formula, case, method, shortest W–Ru interatomic distance [Å], net Bader charge of the W solute atom [e], "Δδ_n (normal expansion, relative to clean GB) [Å]"
W guest atoms at the symmetric (10-12)[1-210] tilt boundary of hcp Ru, "on Ru sites, solute coverage 2.92 atoms/nm²", r²SCAN, 2.59, 0.88, 0.02